Relaxed structures from a DFT study of Mo(acac)3 adsorbed on Mo(110) precovered with 14.3 Al per nm²

They can include metastable forms and reference structures, such as a clean host or a free molecule. Learned potentials proposed many of the starting structures, and made any amorphous part.

A slab (Al25C15H21Mo101O6, net moment 2.7 μB), relaxed in rev-vdW-DF2 with the first 50 atoms held:
168
Lattice="13.6343 0 0 -4.5448 12.8545 0 0 0 32.5" pbc="T T F"
Mo 0 0 6
Mo 2.727 0 6
Mo 5.454 0 6
Mo 8.181 0 6
Mo 10.907 0 6
Mo -0.909 2.571 6
Mo 1.818 2.571 6
Mo 4.545 2.571 6
Mo 7.272 2.571 6
Mo 9.998 2.571 6
Mo -1.818 5.142 6
Mo 0.909 5.142 6
Mo 3.636 5.142 6
Mo 6.363 5.142 6
Mo 9.089 5.142 6
Mo -2.727 7.713 6
Mo 0 7.713 6
Mo 2.727 7.713 6
Mo 5.454 7.713 6
Mo 8.181 7.713 6
Mo -3.636 10.284 6
Mo -0.909 10.284 6
Mo 1.818 10.284 6
Mo 4.545 10.284 6
Mo 7.272 10.284 6
Mo 0.909 1.286 8.227
Mo 3.636 1.286 8.227
Mo 6.363 1.286 8.227
Mo 9.089 1.286 8.227
Mo 11.816 1.286 8.227
Mo 0 3.856 8.227
Mo 2.727 3.856 8.227
Mo 5.454 3.856 8.227
Mo 8.181 3.856 8.227
Mo 10.907 3.856 8.227
Mo -0.909 6.427 8.227
Mo 1.818 6.427 8.227
Mo 4.545 6.427 8.227
Mo 7.272 6.427 8.227
Mo 9.999 6.427 8.227
Mo -1.818 8.998 8.227
Mo 0.909 8.998 8.227
Mo 3.636 8.998 8.227
Mo 6.363 8.998 8.227
Mo 9.089 8.998 8.227
Mo -2.727 11.569 8.227
Mo 0 11.569 8.227
Mo 2.727 11.569 8.227
Mo 5.454 11.569 8.227
Mo 8.181 11.569 8.227
Mo 2.72 0.001 10.439
Mo 5.451 0.003 10.442
Mo 8.175 0.002 10.441
Mo 10.903 0.003 10.44
Mo 13.63 0.002 10.445
Mo 1.813 2.574 10.441
Mo 4.544 2.576 10.445
Mo 7.266 2.576 10.445
Mo 9.995 2.577 10.442
Mo 12.722 2.575 10.447
Mo 0.902 5.144 10.444
Mo 3.634 5.144 10.446
Mo 6.358 5.143 10.447
Mo 9.086 5.145 10.445
Mo 11.813 5.143 10.449
Mo -0.006 7.716 10.441
Mo 2.725 7.718 10.444
Mo 5.449 7.716 10.445
Mo 8.177 7.718 10.443
Mo 10.904 7.716 10.447
Mo -0.915 10.285 10.444
Mo 1.816 10.286 10.446
Mo 4.541 10.284 10.446
Mo 7.269 10.286 10.445
Mo 9.996 10.285 10.449
Mo 0.895 1.281 12.646
Mo 3.63 1.292 12.639
Mo 9.08 1.301 12.634
Mo 11.804 1.285 12.65
Mo 2.728 3.869 12.647
Mo 1.808 6.437 12.641
Mo 7.262 6.437 12.647
Mo -0.009 11.575 12.645
Mo 5.452 11.578 12.646
Mo 6.356 1.284 12.657
Mo 0.001 3.857 12.666
Mo 5.455 3.855 12.672
Mo 8.179 3.867 12.659
Mo 10.91 3.859 12.668
Mo -0.918 6.427 12.656
Mo 4.538 6.423 12.661
Mo 9.99 6.428 12.654
Mo -1.82 8.999 12.666
Mo 0.907 9.009 12.653
Mo 3.635 8.998 12.667
Mo 6.359 9.009 12.656
Mo 9.086 9.001 12.662
Mo -2.733 11.57 12.66
Mo 2.723 11.566 12.657
Mo 8.178 11.572 12.662
Al 2.192 2.305 14.817
Al 4.05 12.62 14.835
Al 4.92 2.229 14.9
Al -0.546 2.254 14.876
Al 7.647 2.317 14.871
Al 10.366 2.251 14.887
Al 4.071 4.819 14.92
Al -1.372 4.857 14.916
Al 1.354 4.909 14.88
Al 6.801 4.908 14.893
Al 9.531 4.852 14.905
Al -2.346 7.403 14.887
Al 3.107 7.374 14.888
Al 8.564 7.401 14.885
Al 0.381 7.451 14.863
Al 5.837 7.457 14.869
Al -3.219 9.991 14.9
Al -0.489 10.037 14.886
Al 2.236 9.961 14.91
Al 4.961 10.046 14.887
Al 7.687 9.983 14.904
Al 1.311 12.524 14.883
Al -4.127 12.565 14.909
Al -1.406 12.603 14.876
Al 6.778 12.555 14.902
H 1.15 3.154 17.682
H 3.62 11.855 17.743
H 2.465 1.953 17.946
H 6.878 0.238 17.967
C 1.546 2.386 18.363
H 8.796 9.927 18.439
C 3.232 12.64 18.407
H -2.702 12.55 18.462
H 7.526 2.48 18.567
H 9.726 5.068 18.593
C 8.838 0.797 18.71
C 0.506 1.353 18.656
O 10.035 0.321 18.845
O 12.938 1.807 18.818
C -3.699 12.852 18.782
C 8.521 2.154 18.87
H -3.146 10.265 18.881
H 8.022 4.748 19.008
C 9.445 10.409 19.19
H 1.798 2.895 19.31
C 9.058 4.578 19.324
C 9.078 11.86 19.285
C 9.4 3.12 19.384
H 2.948 12.151 19.355
O 7.941 12.112 19.848
O 10.537 2.836 19.933
Mo 11.509 1.042 20.027
H 9.261 9.905 20.15
H 9.24 5.053 20.299
O 10.301 0.363 21.536
O 12.783 1.659 21.509
C 10.475 0.392 22.813
C 12.678 1.55 22.79
H 1.126 1.632 23.265
H 0.299 3.194 23.322
H 4.696 11.574 23.308
H 8.421 0.284 23.395
C 11.595 0.949 23.448
C 0.191 2.127 23.568
C 4.824 12.623 23.615
H 11.625 0.915 24.536
H 0.058 2.016 24.65
H 5.017 12.665 24.693

A slab (Al25C15H21Mo101O6, net moment 2.7 μB), relaxed in rev-vdW-DF2 with the first 50 atoms held:
168
Lattice="13.6343 0 0 -4.5448 12.8545 0 0 0 32.5" pbc="T T F"
Mo 0 0 6
Mo 2.727 0 6
Mo 5.454 0 6
Mo 8.181 0 6
Mo 10.907 0 6
Mo -0.909 2.571 6
Mo 1.818 2.571 6
Mo 4.545 2.571 6
Mo 7.272 2.571 6
Mo 9.998 2.571 6
Mo -1.818 5.142 6
Mo 0.909 5.142 6
Mo 3.636 5.142 6
Mo 6.363 5.142 6
Mo 9.089 5.142 6
Mo -2.727 7.713 6
Mo 0 7.713 6
Mo 2.727 7.713 6
Mo 5.454 7.713 6
Mo 8.181 7.713 6
Mo -3.636 10.284 6
Mo -0.909 10.284 6
Mo 1.818 10.284 6
Mo 4.545 10.284 6
Mo 7.272 10.284 6
Mo 0.909 1.286 8.227
Mo 3.636 1.286 8.227
Mo 6.363 1.286 8.227
Mo 9.089 1.286 8.227
Mo 11.816 1.286 8.227
Mo 0 3.856 8.227
Mo 2.727 3.856 8.227
Mo 5.454 3.856 8.227
Mo 8.181 3.856 8.227
Mo 10.907 3.856 8.227
Mo -0.909 6.427 8.227
Mo 1.818 6.427 8.227
Mo 4.545 6.427 8.227
Mo 7.272 6.427 8.227
Mo 9.999 6.427 8.227
Mo -1.818 8.998 8.227
Mo 0.909 8.998 8.227
Mo 3.636 8.998 8.227
Mo 6.363 8.998 8.227
Mo 9.089 8.998 8.227
Mo -2.727 11.569 8.227
Mo 0 11.569 8.227
Mo 2.727 11.569 8.227
Mo 5.454 11.569 8.227
Mo 8.181 11.569 8.227
Mo 2.723 0.004 10.444
Mo 5.451 0.003 10.444
Mo 8.177 0.003 10.445
Mo 10.904 0.003 10.445
Mo 13.63 0.003 10.445
Mo 1.813 2.573 10.444
Mo 4.541 2.573 10.445
Mo 7.268 2.572 10.444
Mo 9.994 2.572 10.444
Mo 12.721 2.572 10.445
Mo 0.905 5.145 10.443
Mo 3.632 5.145 10.444
Mo 6.358 5.145 10.443
Mo 9.085 5.146 10.443
Mo 11.812 5.145 10.443
Mo -0.004 7.715 10.445
Mo 2.723 7.715 10.446
Mo 5.449 7.716 10.446
Mo 8.177 7.716 10.445
Mo 10.903 7.716 10.445
Mo -0.913 10.286 10.443
Mo 1.815 10.286 10.444
Mo 4.54 10.286 10.445
Mo 7.268 10.286 10.444
Mo 9.994 10.286 10.444
Mo 8.172 3.861 12.649
Mo 10.896 3.857 12.647
Mo -0.007 11.572 12.649
Mo 0.906 1.289 12.66
Mo 3.633 1.293 12.654
Mo 6.36 1.288 12.658
Mo 9.087 1.29 12.661
Mo 11.814 1.29 12.661
Mo -0.007 3.858 12.65
Mo 2.719 3.86 12.653
Mo 5.446 3.858 12.653
Mo -0.913 6.432 12.654
Mo 1.814 6.432 12.656
Mo 4.541 6.429 12.659
Mo 7.267 6.434 12.653
Mo 9.995 6.429 12.658
Mo -1.823 9.003 12.656
Mo 0.904 9.001 12.657
Mo 3.631 9 12.659
Mo 6.358 9.003 12.655
Mo 9.086 9.001 12.659
Mo -2.736 11.572 12.651
Mo 2.72 11.571 12.656
Mo 5.446 11.573 12.652
Mo 8.173 11.572 12.655
Al -0.485 2.291 14.899
Al 2.24 2.296 14.897
Al 4.965 2.279 14.894
Al 7.692 2.299 14.889
Al 10.424 2.291 14.896
Al -1.436 4.846 14.856
Al 4.027 4.84 14.886
Al 9.478 4.843 14.884
Al 1.299 4.855 14.88
Al 6.755 4.862 14.867
Al -2.314 7.43 14.889
Al 0.412 7.431 14.89
Al 3.137 7.418 14.896
Al 5.864 7.436 14.889
Al 8.59 7.42 14.892
Al -3.221 10.002 14.892
Al -0.499 10.003 14.886
Al 2.228 9.992 14.891
Al 4.956 10.007 14.886
Al 7.684 9.995 14.889
Al -4.153 12.562 14.886
Al -1.427 12.571 14.862
Al 1.3 12.556 14.884
Al 4.026 12.569 14.884
Al 6.753 12.559 14.883
H -0.271 5.519 17.683
H 5.648 4.954 18.11
H -2.026 12.503 18.077
H 5.379 1.522 18.227
H 6.666 3.484 18.156
H -0.252 12.294 18.166
H -1.368 4.432 18.542
C 5.967 4.102 18.734
C -0.776 5.354 18.651
C -1.14 12.614 18.726
C 4.602 1.979 18.84
H -1.44 6.205 18.844
C 3.504 1.18 19.192
C 4.764 3.331 19.184
H 6.482 4.522 19.611
H -1.293 11.951 19.591
O 0.942 4.083 19.65
C 0.255 5.175 19.721
O 2.512 1.589 19.916
O 3.916 4.003 19.893
H -0.172 7.057 20.633
C 0.449 6.165 20.699
Mo 2.314 3.331 20.946
C 1.385 6.103 21.738
O 0.797 2.519 22.042
O 2.169 5.097 21.955
O 3.596 2.602 22.359
H 0.838 8.06 22.494
H 2.57 7.632 22.64
C 1.542 7.245 22.7
H 12.704 0.654 22.805
C 0.861 1.779 23.097
C 3.337 1.87 23.39
H 5.236 0.906 23.572
C 13.173 1.266 23.591
H 1.393 6.885 23.728
C 2.051 1.452 23.765
H 12.496 2.112 23.781
C 4.537 1.476 24.203
H 13.273 0.667 24.503
H 5.069 2.382 24.531
H 1.969 0.828 24.654
H 4.268 0.875 25.079

A slab (Al25C15H21Mo101O6, net moment 2.7 μB), relaxed in rev-vdW-DF2 with the first 50 atoms held:
168
Lattice="13.6343 0 0 -4.5448 12.8545 0 0 0 32.5" pbc="T T F"
Mo 0 0 6
Mo 2.727 0 6
Mo 5.454 0 6
Mo 8.181 0 6
Mo 10.907 0 6
Mo -0.909 2.571 6
Mo 1.818 2.571 6
Mo 4.545 2.571 6
Mo 7.272 2.571 6
Mo 9.998 2.571 6
Mo -1.818 5.142 6
Mo 0.909 5.142 6
Mo 3.636 5.142 6
Mo 6.363 5.142 6
Mo 9.089 5.142 6
Mo -2.727 7.713 6
Mo 0 7.713 6
Mo 2.727 7.713 6
Mo 5.454 7.713 6
Mo 8.181 7.713 6
Mo -3.636 10.284 6
Mo -0.909 10.284 6
Mo 1.818 10.284 6
Mo 4.545 10.284 6
Mo 7.272 10.284 6
Mo 0.909 1.286 8.227
Mo 3.636 1.286 8.227
Mo 6.363 1.286 8.227
Mo 9.089 1.286 8.227
Mo 11.816 1.286 8.227
Mo 0 3.856 8.227
Mo 2.727 3.856 8.227
Mo 5.454 3.856 8.227
Mo 8.181 3.856 8.227
Mo 10.907 3.856 8.227
Mo -0.909 6.427 8.227
Mo 1.818 6.427 8.227
Mo 4.545 6.427 8.227
Mo 7.272 6.427 8.227
Mo 9.999 6.427 8.227
Mo -1.818 8.998 8.227
Mo 0.909 8.998 8.227
Mo 3.636 8.998 8.227
Mo 6.363 8.998 8.227
Mo 9.089 8.998 8.227
Mo -2.727 11.569 8.227
Mo 0 11.569 8.227
Mo 2.727 11.569 8.227
Mo 5.454 11.569 8.227
Mo 8.181 11.569 8.227
Mo -0.002 0.004 10.447
Mo 2.723 0.003 10.447
Mo 5.45 0.005 10.444
Mo 8.178 0.002 10.449
Mo 10.902 0.002 10.445
Mo 1.813 2.571 10.444
Mo 4.541 2.573 10.442
Mo 7.268 2.571 10.446
Mo 9.992 2.57 10.441
Mo 12.723 2.572 10.445
Mo -1.821 5.147 10.442
Mo 0.904 5.145 10.442
Mo 3.633 5.147 10.441
Mo 6.359 5.146 10.447
Mo 9.083 5.145 10.44
Mo -2.728 7.715 10.447
Mo -0.006 7.715 10.445
Mo 2.724 7.716 10.444
Mo 8.175 7.714 10.444
Mo -3.638 10.288 10.444
Mo -0.915 10.287 10.444
Mo 1.814 10.289 10.441
Mo 4.542 10.286 10.447
Mo 7.264 10.287 10.441
Mo 5.451 7.714 10.45
Mo -0.012 3.851 12.65
Mo 2.719 3.865 12.64
Mo 8.165 3.852 12.646
Mo 10.895 3.86 12.636
Mo 1.818 6.443 12.644
Mo 9.998 6.437 12.649
Mo 0.902 9.013 12.643
Mo 9.084 9.012 12.639
Mo 8.172 11.578 12.646
Mo 0.91 1.285 12.67
Mo 3.634 1.297 12.658
Mo 6.361 1.287 12.664
Mo 9.089 1.284 12.666
Mo 11.816 1.294 12.657
Mo 5.443 3.858 12.651
Mo -0.909 6.424 12.667
Mo 4.544 6.429 12.666
Mo 7.269 6.427 12.664
Mo -1.822 8.994 12.667
Mo 3.63 8.998 12.659
Mo 6.357 8.997 12.663
Mo -2.731 11.567 12.664
Mo -0.008 11.58 12.65
Mo 2.721 11.571 12.657
Mo 5.446 11.568 12.662
Al 1.279 4.89 14.82
Al 9.453 4.87 14.833
Al -0.472 2.258 14.916
Al 2.253 2.341 14.892
Al 4.98 2.28 14.904
Al 7.711 2.28 14.904
Al 10.435 2.329 14.886
Al -1.461 4.792 14.883
Al 4.007 4.825 14.892
Al 6.73 4.822 14.886
Al -2.3 7.381 14.922
Al 3.151 7.412 14.908
Al 5.884 7.415 14.919
Al 0.425 7.491 14.865
Al 8.613 7.483 14.855
Al -3.237 9.945 14.898
Al -0.506 10.043 14.877
Al 2.219 9.98 14.887
Al 4.947 9.977 14.9
Al 7.675 10.032 14.872
Al -4.158 12.518 14.897
Al 1.299 12.547 14.893
Al 4.024 12.544 14.899
Al -1.428 12.607 14.878
Al 6.752 12.594 14.872
H 0.903 4.78 17.704
H 8.397 6.692 17.682
H 0.018 6.329 17.937
H 9.278 5.157 18.004
C 0.746 5.635 18.379
C 8.542 5.87 18.4
H 7.971 3.224 18.546
H 1.296 8.286 18.487
H 4.136 10.116 18.517
H 5.104 1.415 18.626
C 7.235 5.223 18.73
C 2.048 6.296 18.703
C 2.143 7.689 18.828
C 7.129 3.833 18.877
O 3.047 5.492 18.89
O 6.243 6.039 18.905
H 2.414 10.319 18.928
H 6.833 1.209 19.007
C 5.901 1.678 19.344
H 0.325 5.231 19.316
H 8.947 6.318 19.324
C 3.356 9.861 19.256
C 6.013 3.172 19.412
C 3.254 8.368 19.353
O 4.246 7.778 19.938
O 5.025 3.779 19.987
Mo 4.637 5.78 20.103
H 3.669 10.286 20.22
H 5.603 1.272 20.321
O 3.245 5.56 21.591
O 6.003 6.041 21.609
C 3.385 5.615 22.872
C 5.837 6.04 22.887
H 1.693 4.425 23.409
H 7.829 5.499 23.443
H 1.377 6.164 23.356
H 7.528 7.241 23.4
C 4.604 5.842 23.527
C 2.12 5.409 23.655
C 7.087 6.275 23.687
H 4.593 5.865 24.616
H 2.285 5.472 24.737
H 6.898 6.268 24.766

A slab (Al25C15H21Mo101O6, net moment 2.7 μB), relaxed in rev-vdW-DF2 with the first 50 atoms held:
168
Lattice="13.6343 0 0 -4.5448 12.8545 0 0 0 32.5" pbc="T T F"
Mo 0 0 6
Mo 2.727 0 6
Mo 5.454 0 6
Mo 8.181 0 6
Mo 10.907 0 6
Mo -0.909 2.571 6
Mo 1.818 2.571 6
Mo 4.545 2.571 6
Mo 7.272 2.571 6
Mo 9.998 2.571 6
Mo -1.818 5.142 6
Mo 0.909 5.142 6
Mo 3.636 5.142 6
Mo 6.363 5.142 6
Mo 9.089 5.142 6
Mo -2.727 7.713 6
Mo 0 7.713 6
Mo 2.727 7.713 6
Mo 5.454 7.713 6
Mo 8.181 7.713 6
Mo -3.636 10.284 6
Mo -0.909 10.284 6
Mo 1.818 10.284 6
Mo 4.545 10.284 6
Mo 7.272 10.284 6
Mo 0.909 1.286 8.227
Mo 3.636 1.286 8.227
Mo 6.363 1.286 8.227
Mo 9.089 1.286 8.227
Mo 11.816 1.286 8.227
Mo 0 3.856 8.227
Mo 2.727 3.856 8.227
Mo 5.454 3.856 8.227
Mo 8.181 3.856 8.227
Mo 10.907 3.856 8.227
Mo -0.909 6.427 8.227
Mo 1.818 6.427 8.227
Mo 4.545 6.427 8.227
Mo 7.272 6.427 8.227
Mo 9.999 6.427 8.227
Mo -1.818 8.998 8.227
Mo 0.909 8.998 8.227
Mo 3.636 8.998 8.227
Mo 6.363 8.998 8.227
Mo 9.089 8.998 8.227
Mo -2.727 11.569 8.227
Mo 0 11.569 8.227
Mo 2.727 11.569 8.227
Mo 5.454 11.569 8.227
Mo 8.181 11.569 8.227
Mo 2.723 0.004 10.444
Mo 5.449 0.004 10.443
Mo 8.177 0.005 10.442
Mo 10.904 0.004 10.443
Mo 13.63 0.004 10.442
Mo 1.815 2.573 10.447
Mo 4.541 2.572 10.447
Mo 7.268 2.573 10.446
Mo 9.995 2.573 10.447
Mo 12.722 2.573 10.445
Mo 0.905 5.144 10.444
Mo 3.631 5.144 10.442
Mo 6.359 5.145 10.442
Mo 9.085 5.145 10.443
Mo 11.811 5.145 10.441
Mo -0.003 7.717 10.446
Mo 2.723 7.716 10.445
Mo 5.451 7.717 10.445
Mo 8.177 7.716 10.447
Mo 10.903 7.717 10.445
Mo -0.912 10.285 10.446
Mo 1.813 10.285 10.445
Mo 4.542 10.286 10.445
Mo 7.268 10.284 10.446
Mo 9.994 10.285 10.444
Mo -0.921 6.43 12.646
Mo 4.537 6.433 12.647
Mo -2.737 11.572 12.646
Mo -0.011 11.569 12.649
Mo 2.714 11.572 12.645
Mo 5.445 11.57 12.65
Mo 8.171 11.574 12.649
Mo 0.907 1.29 12.659
Mo 3.634 1.287 12.663
Mo 6.361 1.291 12.657
Mo 9.088 1.289 12.659
Mo 11.814 1.291 12.657
Mo -0.004 3.861 12.654
Mo 2.723 3.858 12.658
Mo 5.448 3.863 12.652
Mo 8.176 3.858 12.658
Mo 10.903 3.861 12.655
Mo 1.809 6.427 12.651
Mo 7.264 6.43 12.655
Mo 9.989 6.432 12.65
Mo -1.816 9.003 12.664
Mo 0.911 9.002 12.666
Mo 3.637 9.008 12.657
Mo 6.363 9.001 12.666
Mo 9.089 9.004 12.663
Al -0.488 2.293 14.891
Al 2.242 2.277 14.901
Al 4.973 2.311 14.887
Al 7.697 2.281 14.9
Al 10.42 2.298 14.894
Al 1.321 4.844 14.894
Al 6.771 4.843 14.89
Al -1.403 4.864 14.883
Al 4.045 4.875 14.883
Al 9.501 4.864 14.884
Al -2.351 7.418 14.879
Al 0.37 7.399 14.871
Al 3.107 7.438 14.855
Al 5.832 7.403 14.886
Al 8.559 7.425 14.881
Al -3.192 10.015 14.896
Al -0.461 10.001 14.912
Al 2.264 10.03 14.905
Al 4.984 9.998 14.908
Al 7.712 10.02 14.899
Al -1.446 12.54 14.876
Al 4.007 12.543 14.865
Al -4.167 12.561 14.875
Al 1.279 12.569 14.869
Al 6.74 12.567 14.871
H 2.204 7.535 17.678
H 9.176 1.24 18.082
H 5.266 12.424 18.129
H 3.662 0.029 18.166
H 6.829 1.293 18.167
H 4.501 1.605 18.154
C 9.294 0.35 18.711
H 2.364 6.105 18.74
H 0.833 7.048 18.677
C 1.932 7.111 18.662
C 6.773 0.438 18.841
C 4.266 0.727 18.77
C 3.436 12.678 19.206
C 5.497 0.027 19.258
H 9.938 0.587 19.572
H 3.645 1.029 19.627
C 2.405 8.029 19.742
O 1.846 9.194 19.757
O 3.517 11.641 19.975
O 0.737 11.893 20.064
H 3.821 6.629 20.511
C 3.4 7.624 20.646
Mo 2.071 10.729 21.064
C 3.893 8.396 21.706
O 3.469 9.58 22.005
O 0.569 9.96 22.212
H 5.295 6.858 22.316
H 5.855 8.544 22.532
O 2.265 12.187 22.483
C 4.986 7.872 22.593
H -1.911 9.595 23.056
C 0.04 10.432 23.29
C 1.555 12.396 23.541
H 4.647 7.879 23.64
H 6.444 1.644 23.717
C -1.123 9.644 23.823
C 0.483 11.589 23.949
H -0.806 8.609 24.021
C 6.504 0.743 24.346
H 7.555 0.639 24.655
H -1.535 10.08 24.739
H -0.043 11.878 24.858
H 5.877 0.879 25.235
